bare monoclinic HfO2(001), etch step HF(g) → F (on 2 Hf) + H (on 1 O) (HF splitting its H-F bond, starting over Hf and O), 1.06 nm² cell by r²SCAN+rVV10 (remark: not checked against measurements; other bonds change too; the surface is metastable, as it has a lower form) -> reaction energy ΔE for the same dissociation step (most stable product found relative to the isolated reactants, possibly bonded differently than in the equation) -3.18 eV
Hf₂Ag [No. 139], at the r2SCAN equilibrium geometry by HSE06 + Boltzmann transport with a constant relaxation time (remark: the same calculation in r2SCAN missed its lab check on Hall coefficients for a constant mean free path) -> ordinary RH (B ∥ a, B → 0, 295 K) 7.54 ×10⁻¹⁰ m³/C, weak-field ordinary Hall constant at 295 K for a c-axis field (positive if hole-like) 2.23 ×10⁻¹⁰ m³/C, low-field ordinary Hall constant at 295 K, averaged over field directions (positive if hole-like) 5.77 ×10⁻¹⁰ m³/C
amorphous mixed oxide of indium, gallium and zinc in the atomic proportions 10:1:1, O atom (neighbours Ga at 1.85 Å (which has 4 O), In at 2.10 Å (6 O), In at 2.18 Å (6 O)), quenched structure 2, no defects, broadening of 1 eV, energy axis shifted so the ZnO peak matches experiment by LAK with a full core hole on r²SCAN geometries (remark: not checked against measurements; a learned potential made the glass) -> σ_peak (O K-edge absorption, 1st of 4 peaks) 0.93 Mb, peak absorption cross section at the oxygen K edge (2nd peak out of 4) 0.91 Mb, O K-edge XANES peak cross-section (peak 3 of 4) 0.53 Mb, photoabsorption cross-section σ at O K-edge peak 4 of 4 0.34 Mb
an isolated pair of neutral Al and Si atoms, lowest electronic state found, relative to the separate atoms by scalar-relativistic MP2 (remark: not checked against measurements) -> interatomic potential energy U(r) at r = 0.9 Å 72.03 eV, interatomic potential energy U(r) at r = 1 Å 49.22 eV, interatomic potential energy U(r) at r = 1.1 Å 34.57 eV, interatomic potential energy U(r) at r = 1.2 Å 24.57 eV, interatomic potential energy U(r) at r = 1.3 Å 17.26 eV, interatomic potential energy U(r) at r = 1.4 Å 11.55 eV
Si substituting for Al at the Σ3 (112)[1-10] symmetric tilt grain boundary in CsCl-type NiAl, one solute atom per 0.80 nm² by RPBE (remark: not checked against measurements) -> lowest segregation energy, referenced to a substitutional site in bulk NiAl (negative values favour segregation) -0.11 eV
CFC(O)O* → CC(O)O* + F* on Ir(111) by optB88-vdW//rev-vdW-DF2 (remark: not checked against measurements) -> reaction energy E_rxn, non-interacting separate adsorbates -0.02 eV
amorphous mixed oxide of indium, gallium and zinc in the atomic proportions 1:1:4, O atom (bonded to 4 Zn; 3.38 Å from the defect) at interstitial H (charge +1; as a hydroxyl; nearest metals Zn at 2.3 Å, Zn at 2.5 Å, Zn at 2.5 Å, In at 2.6 Å and Ga at 2.7 Å) by DFT-r2SCAN (remark: such values missed their lab check; a learned potential made the glass) -> C_Q (e²qQ/h) of ¹⁷O -2.94 MHz, quadrupolar asymmetry parameter ηQ 0.22
gaseous WH2Cl, name: chlorodihydridotungsten by ωB97X-D3(BJ) -> zero point energy (ZPE) 0.355 eV
gallium(III) arsenide, point defect Mn_Ga by DD-RSH-CAM (remark: this method missed its lab check) -> upper limit of the stable charge-state range 0.00 e, lower end of the stable charge-state range -1 e
amorphous Si3N4 with 4.3 NH2 and 4.3 NH per nm², Cl atom (bonded to Si; accepting 2 H bonds from N; one of 2 alike) of intact adsorbed SiCl4, coverage 0.86 per nm² by r²SCAN+rVV10 (remark: one small patch, and a learned potential made the glass; the surface is metastable, as it has a lower form; a bond of the surface opens) -> chlorine–silicon bond length 2.37 angstrom, shortest d(H···A) of the accepted N–H···A hydrogen bonds 2.38 angstrom, z − z(top heavy atom of the adsorbate-free surface) -0.1 angstrom
gaseous SnH3Et, name: ethyltrihydridotin by PBE0-D3(BJ)//ωB97X-D3(BJ) (remark: not checked against measurements; the ion is at best metastable) -> adiabatic electron affinity EA_ad -0.51 eV, anion vertical detachment energy 0.90 eV
α-quartz silicon dioxide, S_O–Vac_O center, net magnetization 0 μB (q = 0), 1 μB (q = -1) by DFT-r2SCAN (remark: the same atoms are lower as another defect; this method missed its lab check) -> (-/0) CTL above the VBM 6.59 eV, (-/0) CTL below the CBM 0.02 eV
bare W(110), reaction HfCp(NMe2)3 → Hf(C5H5)(NMe2)2* + NMe2* (HfCp(NMe2)3 = (cyclopentadienyl)tris(dimethylamido)hafnium) at a full inhibitor layer of acetylacetone (enol) (bound by Hacac → C5H7O2* + ½ H2; 2.7 per nm²), 1.48 nm² cell, gas at 10 Pa by transition-state theory on rev-vdW-DF2//r²SCAN+rVV10 (remark: not checked against measurements; from a constrained structure, not a true saddle; with estimated vibrations) -> log10 k_fwd (k_fwd in s⁻¹, adsorbed reactant) at 250 °C -50.5
Ge–Si bond oxidation by peracetic acid in water (Ge(SiH₃)₂(OH)–SiH₃ cluster model of SiGe), stepwise oxidation mechanism, 3 additional explicit waters, etchant concentration 1 mol/L by ωB97M-V/SMD//B3LYP-D4 (remark: this method missed its lab check) -> electronic complexation energy (reactant complex minus separated reactants) -39.2 kJ mol⁻¹, electronic energy of the intermediate relative to the separated reactants (with the bond whole) -6.8 kJ/mol, electronic energy of the second transition state relative to the separated reactants (Ge-O forms, Ge-Si breaks and O-O breaks) 11.8 kJ/mol, Eel(product complex) − Eel(separated reactants) -494.0 kJ mol⁻¹
gaseous WSF, name: fluorosulfidotungsten by PBE0-D3(BJ)//ωB97X-D3(BJ) (remark: not checked against measurements) -> ionization energy without geometry relaxation 9.26 eV, adiabatic ionization energy 8.50 eV, vertical electron affinity (VEA) 1.72 eV
single K atom on freestanding 1T-SnS₂ monolayer with one S vacancy in the top S layer by RPBE on r²SCAN+rVV10 geometries (remark: not checked against measurements) -> permeation barrier through the sheet from the upper side, relative to the adsorption site where the atom lands 2.12 eV, permeation barrier through the sheet from the lower side, relative to the adsorption site where the atom lands 2.40 eV
CH₃N(ads) → CH₃(ads) + N(ads) on Si-terminated TaSi₂(101̄2) by harmonic transition-state theory on rev-vdW-DF2 (remark: this method missed its lab check on barriers; the surface itself rearranges) -> 200 °C forward rate constant, log10(k/s⁻¹) -4.7, 300 °C forward rate constant, log10(k/s⁻¹) -1.5, 400 °C forward rate constant, log10(k/s⁻¹) 0.8, log10(k_rev/s⁻¹) at 300 °C, per site at unit coverages -4.7
bare TiN(100) surface, reaction MoCl5 → MoCl4* + Cl* at a full inhibitor layer of butanethiol (bound by BuSH → C4H9S* + ½ H2; 5.6 per nm²), 1.78 nm² slab cell, gas phase at 10 Pa by transition-state theory on rev-vdW-DF2//r²SCAN+rVV10 (remark: not checked against measurements; from a constrained structure, not a true saddle; its electronic state is in doubt; other bonds change too; the adsorbed precursor is ionized, so this holds only at about one per cell; the inhibitors move aside, over an unknown barrier; the product can fall back, so it assumes a further step that takes 1 s; the reference layer relaxed to a lower form; the top may be a constrained point on the way into the layer; with estimated vibrations) -> log10 of the site-normalised net rate (s⁻¹) at 250 °C, parallel reactions not considered -22.8, log10 of the site-normalised net rate (s⁻¹) at 400 °C, parallel reactions not considered -18.0, log10 of the site-normalised net rate (s⁻¹) at 550 °C, parallel reactions not considered -16.8
amorphous mixed oxide of indium, gallium and zinc in the atomic proportions 2:1:3, O atom (bonded to 1 In and 3 Zn; 3.51 Å from the defect) at an O vacancy (charge +2; the missing O was bonded to 2 In, 1 Ga and 1 Zn; nearest metals In at 2.2 Å, Ga at 2.3 Å, In at 2.3 Å, Zn at 2.9 Å and Zn at 3.4 Å) by HSE06 on r²SCAN geometries (remark: such values missed their lab check; a learned potential made the glass; includes a lasting rearrangement of the glass) -> C_Q (e²qQ/h) of ¹⁷O -1.83 MHz
vacuum-separated ZrO₂ (1̄11) slab containing 4 cation layers and constructed from the monoclinic structure (space group P21/c), unpassivated by r²SCAN+rVV10 (remark: not checked against measurements; the k-mesh can miss a band edge) -> ionisation energy (mean of both faces) 6.84 eV, electron affinity χ (two-surface average) 2.87 eV, computed band gap (counting any surface states) 3.97 eV
CoSi-on-CoSi(100) thermal ALD (Co/Si-terminated surface) with Co(iPr-dad)2 in the first half-cycle and SiH₃Cl in the second, doses: 10 Pa for 2 s then 100 Pa for 10 s, with 5 s purges, iPr-dad: 1,4-diisopropyl-1,4-diazabutadiene by a mean-field microkinetic model on optB88-vdW//rev-vdW-DF2 (worse than guessing on published processes) (remark: this model missed its lab check; growth from the precursor alone may be false; the model has no sink for the precursor's carbon, so any that stays limits growth; no growth of CoSi, with solid SiC favoured; that may be false, as this functional puts deposition too far uphill; not yet steady) -> net Co gain per ALD cycle at a substrate temperature of 200 °C 0.00 atoms/nm², net Si gain per ALD cycle at a substrate temperature of 200 °C 0.00 atoms/nm²
•O=Hf2 center near the interface of a-HfO₂ with single-layer MoS₂, depth in a-HfO₂ = 1.2 Å, relative to interface 1 by HISS (remark: one site in one model; shallow levels aren't counted) -> most stable charge state for EF at the valence band maximum of monolayer MoS₂ 1 e, charge state with the lowest formation energy for EF at the CBM of ML MoS₂ -1 e
the reaction CH3C(N)NCH(CH2)CH2* → CH3C(N)NCH(CH)CH2* + H* on Al/Co-terminated CoAl(110) by RPBE//rev-vdW-DF2 -> transition-state energy relative to the adsorbed reactant 0.52 eV
Hf–N bond scission by HCl(aq) in the Hf(OH)₃-NHHf(OH)₃ cluster model of an oxidized Hf nitride surface, route starting with metal binding of the new group, in 1 M pre-associated etchant with 3 extra explicit solvent waters by PBE0-D3(BJ)/SMD//B3LYP-D4 (remark: this method missed its lab check; the change with temperature is unreliable; the metal has fewer neighbors than in many solids, so may react far more easily than its film; the metal may hold too few waters; ωB97M-V's barriers on metals are below measured ones; forms with a further bridge, which can be much lower, were left out) -> log10 of the reaction rate per bond in 1/s from the Eyring equation at 80 °C with the preassociated etchant complex at 1 M 4.3
zinc-blende ZnS [F-43m], As on S's site by DFT-r2SCAN (remark: the spin is unsure) -> unpaired electron count at charge 0 1, unpaired electron count at charge -1 0.0
clean Si(001)-2×1, with its top layer of Ge, reaction Bi (adatom) + Ge (top layer) → Bi (top layer) + Ge (adatom) (an adatom's exchange into the top layer), 2.36 nm² cell by RPBE//r²SCAN+rVV10 (remark: not checked against measurements) -> reaction barrier 0.79 eV, reverse activation barrier Ea(rev) 1.09 eV
SiH₄ on (1×1)-H/Ru(0001), H at fcc sites, adsorbed as the whole molecule, 0.99 per square nanometre by vdW-DF2 (remark: not checked against measurements) -> energy of adsorption, negative when adsorption is favorable -0.19 eV
CHCHCHCHCCHC* + O* -> CCHCHCHCCHC* + OH* on Ni (111) by RPBE//rev-vdW-DF2 (remark: not checked against measurements) -> reaction energy E_rxn, non-interacting separate adsorbates 0.09 eV
Al substituting for Ru at the Σ3 (111)[1-10] symmetric tilt grain boundary in CsCl-type RuAl, one antisite atom per 0.62 nm² by DFT-PBEsol (remark: not checked against measurements) -> lowest segregation energy, referenced to a substitutional site in bulk RuAl (negative values favour segregation) -0.64 eV
antipolar orthorhombic (Pbca) ZrO2 with Y on 12.5% of the cation sites and compensating vacancies on 3.12% of the O sites, with the dopants filling adjacent cation planes in turn, normal to the polar phase's c axis, Zr₂₈Y₄O₆₂ supercell, zero stress by r²SCAN+rVV10 -> shortest pseudocubic lattice parameter 5.089 angstrom, pseudocubic lattice parameter bpc, with apc ≤ bpc ≤ cpc 5.144 angstrom, long-axis lattice parameter of the pseudocubic cell 5.246 angstrom
gaseous NbBr4⁻, triplet, anion of: niobium tetrabromide by ωB97X-D3(BJ) -> zero point energy (ZPE) 0.082 eV, lowest harmonic wavenumber ν̃_min 41 cm⁻¹, maximum harmonic wavenumber ν̃_max 282 cm⁻¹
magnesium at the coincidence-lattice interface of copper (111) with the nitrogen-terminated (0001) face of WC-type TaN, areal solute density 1/0.66 nm⁻², commensurate 4:3 surface cells, θ = 30°, ε(TaN) = -0.6%, -0.6% by DFT-PBEsol (remark: the same calculation in r2SCAN missed its lab check; an idealized interface, with no sites tried inside the TaN; the fracture surfaces are metastable) -> free-surface minus interface segregation energy per solute atom (Rice-Wang, negative = embrittling), with the solute on the Cu fracture surface 0.45 eV